DFT results

crystal & system & method & remark & result \\
\hline
CF* decomposition to C* and F* over nitrogen-covered Ru(0001) (5.9 N adatoms per nm²) & periodic surface cell of 1.02 square nanometres & harmonic transition-state theory on optB88-vdW//rev-vdW-DF2 & the same calculation in rev-vdW-DF2 missed its lab check on clean surfaces' barriers & log10 of the forward rate coefficient in s⁻¹ at 200 °C -3.1; log10 of the forward rate coefficient in s⁻¹ at 300 °C -0.3; log10 of the forward rate coefficient in s⁻¹ at 400 °C 1.6; log10 of the reverse rate constant in s⁻¹ at 300 °C, per site at unit coverages 2.9 \\
elementary step HCpEt* → CpEt* + H* on the (100) surface of rhodium & EtCpH: 1-ethylcyclopentadiene & harmonic transition-state theory on optB88-vdW//rev-vdW-DF2 & the same calculation in rev-vdW-DF2 missed its lab check on barriers & log10 of the forward rate coefficient in s⁻¹ at 200 °C 11.9; log10 of the forward rate coefficient in s⁻¹ at 300 °C 12.1; log10 of the forward rate coefficient in s⁻¹ at 400 °C 12.3; log10 of the reverse rate constant in s⁻¹ at 300 °C, per site at unit coverages 4.1; log10 of the reaction probability per gas-surface collision at 300 °C 0.0 \\
bond-breaking step CH$_3$CH$_2$I* → C$_2$H$_5$* + I* on fluorine-precovered molybdenum (110), 10.7 F nm⁻² & periodic surface cell of 1.12 square nanometres & harmonic transition-state theory on RPBE//rev-vdW-DF2 & the layer has a lower arrangement that the search missed; the layer rearranges into a higher form than its reference, and a lower one may exist; further bonds break past the saddle & log10 of the forward rate coefficient in s⁻¹ at 200 °C 9.8; log10 of the forward rate coefficient in s⁻¹ at 300 °C 10.3; log10 of the forward rate coefficient in s⁻¹ at 400 °C 10.6 \\
the reaction (CH3)2NNH2* → CH3N(CH2)NH2* + H* on Ir(111) precovered with 7.8 NH per nm² & 1.03 nm² cell & harmonic transition-state theory on optB88-vdW//rev-vdW-DF2 & the same calculation in rev-vdW-DF2 missed its lab check on clean surfaces' barriers; the layer has a lower arrangement that the search missed; may be too fast, as any rise to the separated fragments isn't counted & log10 of the forward rate coefficient in s⁻¹ at 200 °C -2.3; log10 of the forward rate coefficient in s⁻¹ at 300 °C 0.3; log10 of the forward rate coefficient in s⁻¹ at 400 °C 2.1; log10 of the reactive uptake coefficient at 300 °C, excluding site blocking by the layer -9.2 \\
RuCl$_2$* + H* -> RuCl* + HCl* on Al/Ru-terminated RuAl (110) & - & harmonic transition-state theory on optB88-vdW//rev-vdW-DF2 & the same calculation in rev-vdW-DF2 missed its lab check on barriers; the barrier may be too low, as DFT didn't follow the whole path; the saddle is mainly another motion than the bond's breaking & log10(k$_f$/s⁻¹) at 200 °C, per site at unit coverages -7.5; log10(k$_f$/s⁻¹) at 300 °C, per site at unit coverages -3.7; log10(k$_f$/s⁻¹) at 400 °C, per site at unit coverages -1.0; log10 of the reverse rate constant in s⁻¹ at 300 °C, per site at unit coverages 6.8 \\
reaction Ni(Me-amd)2* → Ni(CH3NC(CH3)NCH2)(Me-amd)* + H* on Al/Ni-terminated NiAl(110) precovered with 11.0 H per nm² & 1.64 nm² cell, Me-amd: N,N'-dimethylacetamidinate & harmonic transition-state theory on rev-vdW-DF2 & this method missed its lab check on clean surfaces' barriers; may be too fast, as any rise to the separated fragments isn't counted & log10 of the forward rate coefficient in s⁻¹ at 200 °C -6.1; log10 of the forward rate coefficient in s⁻¹ at 300 °C -2.9; log10 of the forward rate coefficient in s⁻¹ at 400 °C -0.6; log10 of the reactive uptake coefficient at 300 °C, excluding site blocking by the layer 0.0 \\